Simulation summary

Crystal & Case & Theory & Remark & Result \\
\hline
bare Cu(100) & one impact of a neutral 25 eV Ar atom, incident along the normal, aimed at a point 0.1 Å from the highest Cu atom, on a line that passes 0.10 Å from Cu at the top and 1.69 Å from Cu 1.8 Å below the top, slab at 0 K & r²SCAN molecular dynamics & not checked against measurements; one trajectory, not a mean & count of broken slab bonds among the remaining atoms after relaxation 10; number of bonds formed in the slab between the remaining atoms after relaxation 10 \\
(CH3)2NNH2* → CH3N(CH2)NH2* + H* on Ir(111) precovered with 7.8 NH/nm² & slab area 1.03 × 10⁻¹⁴ cm² per cell & r²SCAN+rVV10//rev-vdW-DF2 & the same calculation in rev-vdW-DF2 missed its lab check on clean surfaces' barriers; the layer has a lower arrangement that the search missed & E$_{a}$ from the adsorbed reactant 1.29 eV; apparent activation barrier, referenced to the gas-phase reactant 0.43 eV \\